r²SCAN predicts that amorphous Y0.52Sr0.25Hf0.23O1.49 (remark: a learned potential made the glass) has a static k value of 18.6.
r²SCAN gives amorphous Nb0.7Ti0.16Si0.14O2.35 (remark: a learned potential made the glass) a static k value of 19.7.
r2SCAN+rVV10 gives amorphous Zr52Al48 oxide (remark: a learned potential made the glass) a ρ of 4.575 g/cm3, a modulus of elasticity of 148 GPa, an average coordination number of the cations of 5.67, a bond length (mean) of 2.009 angstrom and an E_form of -3.46 eV atom⁻¹.
r2SCAN+rVV10 gives amorphous Zr0.55Hf0.45Ox (remark: a learned potential made the glass) a ρ of 7.137 g/cm3, a modulus of elasticity of 134 GPa, an average coordination number of the cations of 6.42, a bond length (mean) of 2.119 angstrom and an E_form of -3.67 eV atom⁻¹.